Simulation summary

cubic MgO (space group Fm-3m), Ga_Mg-V_Mg associate, charge +1, spin 1, about C2v symmetry, nucleus: Mg with 6 O at 2.01 to 2.23 Å, 2.23 Å from the atom with the most spin, mean of 2 alike by r2SCAN on HSE06 geometries (remark: the isotropic part lacks core polarization) -> isotropic hyperfine constant a(²⁵Mg) 2.29 MHz, ²⁵Mg axial hyperfine parameter b (A∥ = a + 2b) -0.33 MHz